Task: estimate the r2SCAN+rVV10 result for an F atom (bonded to 3 Ru of the surface) of reacted SF4 (split into F3S (on Ru) and F (on Ru)) on pristine ruthenium (0001) substrate (adsorption density 0.99 nm⁻²) (remark: other products may be lower).
Answer: shortest adsorbate–surface F–Ru distance 2.22 Å, max. F-Ru bond length (adsorbate-substrate) 2.25 Å and height relative to the topmost heavy atom of the surface before adsorption 1.6 Å